First-principles data

- rearranged form of amorphous Al2O3 with F, one impact of a neutral 35 eV Ar atom, incident along the normal, aimed at a point 0.1 Å from the highest atom, which is F, on a line that passes 0.07 Å from F 1.3 Å above the top and 0.98 Å from Al at the top, slab at 0 K, depths below the host's highest atom, negative above it: r2SCAN molecular dynamics (remark: one trajectory, not a mean; a learned potential made the glass) potential energy gain after 1 fs -0.01 eV, potential energy gain after 6 fs 0.14 eV, potential energy gain after 11 fs 2.11 eV, potential energy gain after 17.2 fs 12.89 eV, potential energy gain after 18.3 fs 13.89 eV, potential energy gain after 30.9 fs 7.88 eV
- bare p(2×2) buckled-dimer (100) surface of germanium modified by adding 0.8 oxygen atoms per square nanometer, recoil ejection of O from the surface, kick along the outward normal to the O atom, which has 2 O-Ge bonds to the surface and is outermost, 1.28 nm² cell at 0 K, one trajectory after a recoil of 7.036 eV: r2SCAN molecular dynamics potential energy gain after 82.37 fs 5.57 eV
- initially bare Cu(111), then modified (added F: 6.1 per nm²), recoil ejection of CuF from the surface, kick along the outward normal to the group CuF as a whole with ligands that it shared with its neighbours, which has 9 Cu-Cu and 2 F-Cu bonds to the surface and whose Cu lies 1.44 Å below the highest atom, 0.66 nm² cell at 0 K, one trajectory after a recoil of 5.356 eV: r2SCAN molecular dynamics (remark: may be off, as the trajectory didn't conserve energy well) potential energy gain after 15.46 fs 0.68 eV, potential energy gain after 31.11 fs 1.29 eV, potential energy gain after 47.9 fs 2.17 eV, potential energy gain after 70.34 fs 3.05 eV, potential energy gain after 93.23 fs 3.56 eV, potential energy gain after 119.38 fs 3.93 eV
- monolayer of MoS2, then modified (added Cl: 2.9 per nm²), recoil ejection of Cl from the surface, kick along the outward normal to the Cl atom, which has 2 Cl-Mo bonds to the surface and lies 4.29 Å below the highest atom, 1.40 nm² cell at 0 K, one trajectory after a recoil of 4.789 eV: r2SCAN molecular dynamics potential energy gain after 125.3 fs 3.61 eV, potential energy gain after 159.27 fs 3.75 eV, potential energy gain after 193.25 fs 3.70 eV, potential energy gain after 227.22 fs 3.74 eV, potential energy gain after 265.44 fs 3.85 eV, potential energy gain after 307.9 fs 3.94 eV
- hydrogen-terminated silicon (110) surface (one H per topmost atom) after replacing 9.6 hydrogen atoms per square nanometer with fluorine, recoil ejection of F from the surface, kick along the outward normal to the F atom, which has 1 F-Si bond to the surface and lies 0.05 Å below the highest atom, 1.25 nm² cell at 0 K, one trajectory after a recoil of 7.238 eV: r2SCAN molecular dynamics potential energy gain after 6.52 fs 1.42 eV, potential energy gain after 14.16 fs 3.07 eV, potential energy gain after 23.58 fs 4.29 eV, potential energy gain after 35.4 fs 5.14 eV, potential energy gain after 49.9 fs 5.77 eV, potential energy gain after 70.04 fs 6.11 eV
- clean TiN(100) surface after addition of 2.8 F/nm², recoil ejection of TiF from the surface, kick along the outward normal to the group TiF as a whole, which has 5 Ti-N bonds to the surface and whose Ti lies 1.82 Å below the highest atom, 0.71 nm² cell at 0 K, one trajectory after a recoil of 8.526 eV: r2SCAN molecular dynamics potential energy gain after 10.35 fs 0.71 eV, potential energy gain after 22.29 fs 2.44 eV, potential energy gain after 35.94 fs 4.58 eV, potential energy gain after 55.16 fs 5.71 eV, potential energy gain after 77.61 fs 6.97 eV, potential energy gain after 111.3 fs 7.36 eV
- initially bare amorphous InGaZnO4, with O replaced by 2 F at 0.9 per nm², recoil ejection of GaF from the surface, kick along the outward normal to the group GaF as a whole with ligands that it shared with its neighbours, which has 3 Ga-O, 1 Ga-F and 1 F-In bonds to the surface and whose Ga lies 1.48 Å below the highest atom, 1.16 nm² cell at 0 K, one trajectory after a recoil of 17.18 eV: r2SCAN molecular dynamics (remark: a learned potential made the glass) potential energy gain after 82.48 fs 10.60 eV, potential energy gain after 103.62 fs 11.28 eV, potential energy gain after 126.56 fs 11.73 eV, potential energy gain after 158.11 fs 12.13 eV, potential energy gain after 191.11 fs 12.55 eV, potential energy gain after 224.11 fs 12.28 eV
- unsupported monolayer h-BN, one impact of a neutral 5 eV H atom, incident along the normal, on a line that passes 0.71 Å from B at the top and 0.73 Å from N at the top, slab at 0 K, depths below the host's highest atom, negative above it: r2SCAN molecular dynamics (remark: one trajectory, not a mean) potential energy gain after 14.2 fs 1.09 eV, potential energy gain after 16.7 fs 1.07 eV, potential energy gain after 19.1 fs 0.96 eV, potential energy gain after 60.9 fs 0.88 eV